DFT results

amorphous SiO2 with a surface OH density of 4.1 nm⁻², band of the N-C stretch of CH3 bonded to N (mixed with the C-C stretch of CH3 bonded to C; the 3rd highest in wavenumber of 3 such; 2 modes per cell) at the reacting site after the step O-H* + Hf(NEtMe)4 → O-Hf(NEtMe)3* + HNEtMe, slab model with a cell area of 1.5 nm² by rev-vdW-DF2 (remark: one small patch, and a learned potential made the glass; the product may have lower forms) -> average length of the bonds undergoing the stretching vibration 1.471 Å
bare Si(001)-2×1, band of the Si-O stretch of OH bonded to Si (mixed with the motion of the slab's own bonds; bend of OH bonded to Si; the higher in wavenumber of 2 such; one mode per cell) at the reacting site after the step H2O(g) → OH* + H* (at the two atoms of one dimer (bare Si and bare Si)), slab model with a cell area of 2.4 nm² by r2SCAN+rVV10 (remark: the product may have lower forms) -> average length of the bonds undergoing the stretching vibration 1.656 Å, Cartesian force constant of the bonded pair projected onto the bond axis 24.7 eV/Å², contribution of the assigned motion to the band 43 %
OH-covered monoclinic HfO2(-111) (2.3 terminal OH nm⁻², 2.3 bridging OH nm⁻²), band of the O-H stretch of hydrogen-bonded OH bonded to two Hf (the higher in wavenumber of 2 such; one mode per cell) at the reacting site before the step (O)2HfCl2* + H2O → (O)2HfCl(OH)* + HCl (earlier: HfCl4 binds at O-H and loses Cl as HCl, then the grafted group loses Cl as HCl to another O-H), slab model with a cell area of 1.3 nm² by PBEsol -> average length of the bonds undergoing the stretching vibration 1.009 Å
β-Si3N4(0001) with surface densities of 6.0 nm⁻² for NH2 and 6.0 nm⁻² for NH, band of the symmetric N-H stretch of weakly hydrogen-bonded NH2 bonded to Si (4 modes per cell) at the reacting site before the step N-H* + Hf(MeCp)2Me(OMe) → N-Hf(MeCp)2(OMe)* + CH4, slab model with a cell area of 1.5 nm² by r2SCAN+rVV10 -> average length of the bonds undergoing the stretching vibration 1.011 Å, Cartesian force constant of the bonded pair projected onto the bond axis 41.8 eV/Å², H···N hydrogen bond distance 2.24 Å
otherwise H-covered Ge(110), band of the Ge-H stretch of GeH bonded to three Ge (one mode per cell) at the reacting site before the step AsH3(g) → AsH2* + H* (at two bonded surface atoms (bare Ge and bare Ge)), 1.4 nm² cell by r2SCAN+rVV10 -> average length of the bonds undergoing the stretching vibration 1.550 Å, Cartesian force constant of the bonded pair projected onto the bond axis 14.3 eV/Å²
(0001)-oriented α-Al2O3 with a hydroxylated surface (15.3 bridging OH sites/nm²), band of the O-H stretch of OH bonded to two Al (one mode per cell) at the reacting site after the step O-H* + MoOCl4 → O-MoOCl3* + HCl, slab model with a cell area of 1.4 nm² by r2SCAN+rVV10 (remark: the product may have lower forms) -> average length of the bonds undergoing the stretching vibration 0.959 Å, Cartesian force constant of the bonded pair projected onto the bond axis 50.3 eV/Å²
dimerized 2×1 (100) surface of Si0.5Ge0.5 with one hydrogen atom chemisorbed on each dimer atom, band of the Si-Si stretch of Si bonded to three C and Si (mixed with the motion of the slab's own bonds; one mode per cell) at the reacting site after the step Si-H* + SiMe3(NMe2) → Si-SiMe3* + HNMe2, slab model with a cell area of 1.2 nm² by rev-vdW-DF2 (remark: one random arrangement of the alloy; the product may have lower forms) -> average length of the bonds undergoing the stretching vibration 2.374 Å